orthorhombic La$_{2}$FeRuSi$_{4}$ (No. 38) by r²SCAN => bulk modulus 110 GPa
tetragonal Ti$_{4}$Nb$_{4}$Ir (No. 139) by r²SCAN => Ti–Ir nearest-neighbor distance 2.71 Å, Nb–Nb nearest-neighbor distance 2.79 Å
rhombohedral NaCeON (No. 166) by r²SCAN => conduction-band effective mass parallel to the ab plane 22 m_e
monoclinic CuMnFeTe$_{3}$ (No. 11) by r²SCAN+rVV10 => single-crystal elastic constant C46 5.7 GPa